Computed values

Within r2SCAN+rVV10, wurtzite Zn0.67Mg0.33O with Ga on 4.17% of the cation sites and compensating vacancies on 2.08% of the cation sites (stress-free, one quasi-random Zn29Mg16Ga2O48 cell) is found to have an average QTAIM atomic charge of Zn of 1.28 e, an average QTAIM atomic charge of Mg of 1.74 e, an average QTAIM atomic charge of Ga of 1.91 e and an average QTAIM atomic charge of O of -1.43 e.
h-BN-like ZnO with 4.17% Co substitution on the cation sublattice, layers constrained to be planar (zero pressure, one Zn46Co2O48 SQS) was studied in r2SCAN+rVV10, where its average QTAIM atomic charge of Zn equals 1.31 e, its average QTAIM atomic charge of Co equals 1.29 e and its average QTAIM atomic charge of O equals -1.31 e.
Ca-doped rocksalt Zn0.67Mg0.33O with 4.17% of the cation sites substituted (zero pressure, one Zn30Mg16Ca2O48 SQS) was studied in r2SCAN+rVV10, where its average QTAIM atomic charge of Zn equals 1.32 e, its average QTAIM atomic charge of Mg equals 1.75 e, its average QTAIM atomic charge of Ca equals 1.50 e and its average QTAIM atomic charge of O equals -1.47 e.
Within r2SCAN+rVV10, layered hexagonal ZnO with Sc donors on 8.33% of the cation sublattice and compensating metal-site vacancies on 4.17% of it, flat layers imposed (zero pressure, one Zn42Sc4O48 SQS) is found to have an average QTAIM atomic charge of Zn of 1.31 e, an average QTAIM atomic charge of Sc of 2.04 e and an average QTAIM atomic charge of O of -1.32 e.
aluminum-doped zinc blende ZnO, 12.5% of cation sites, with vacancy compensation on 6.25% of cation sites (zero pressure, one Zn39Al6O48 SQS) was studied in r2SCAN+rVV10, where its average QTAIM atomic charge of Zn equals 1.28 e, its average QTAIM atomic charge of Al equals 2.56 e and its average QTAIM atomic charge of O equals -1.36 e.